Simulation summary

| formula | space group | system | theory | result |
|---|---|---|---|---|
| HfCl4 | P2/c | -3% uniaxial strain along [001] | PBE+D3(BJ) | maximum first-shell bond length around hafnium 2.655 angstrom; ⟨ε_⊥⟩ 1.053 % |
| monoclinic ordered Hf0.5Zr0.5O2 | No. 7 | under an applied pressure of 3 GPa | PBE | maximum first-shell bond length around hafnium 2.248 angstrom; relative volume change -1.595 % |
| monoclinic HfO5W | No. 6 | +2.4% uniaxial strain parallel to [001] | r2SCAN | maximum first-shell bond length around hafnium 2.155 angstrom; ⟨ε_⊥⟩ -0.441 % |
| orthorhombic ordered Hf0.25Ti0.75Si | No. 47 | biaxial ε_∥ = +0.5%, (001) plane | PBE | maximum first-shell bond length around hafnium 2.917 angstrom; out-of-plane strain ε_⊥ for the (001) orientation -0.435 % |
| Hf3Zr3N4O6 | Cm | +2% uniaxial strain along [010] | r2SCAN | maximum first-shell bond length around hafnium 2.280 angstrom; ⟨ε_⊥⟩ -0.612 % |
| orthorhombic ordered Zr0.5Hf0.5Cu | No. 51 | under an applied pressure of 4 GPa | PBE | maximum first-shell bond length around hafnium 3.269 angstrom; relative volume change -3.044 % |
| monoclinic HfSb6Sr | No. 8 | under an applied pressure of 3 GPa | PBE | maximum first-shell bond length around hafnium 3.212 angstrom; relative volume change -6.710 % |
| orthorhombic HfN5Nb4 | No. 71 | under an applied pressure of 10 GPa | PBEsol | maximum first-shell bond length around hafnium 2.162 angstrom; relative volume change -2.910 % |
| monoclinic HfO4Sn | No. 13 | biaxial ε_∥ = -3.6%, (010) plane | PBE | maximum first-shell bond length around hafnium 2.097 angstrom; out-of-plane strain ε_⊥ for the (010) orientation 4.290 % |
| orthorhombic Hf2O6RbSc | No. 38 | under an applied pressure of 5 GPa | r2SCAN | maximum first-shell bond length around hafnium 2.136 angstrom; relative volume change -3.095 % |
| orthorhombic ordered Hf0.25Zr0.75O2 | No. 38 | biaxial ε_∥ = -1%, (001) plane | PBE | maximum first-shell bond length around hafnium 2.057 angstrom; out-of-plane strain ε_⊥ for the (001) orientation 0.450 % |
| HfSn3O8 | P2/m | +1.2% biaxial strain in the (001) plane | PBEsol | maximum first-shell bond length around hafnium 2.081 angstrom; out-of-plane strain ε_⊥ for the (001) orientation -1.552 % |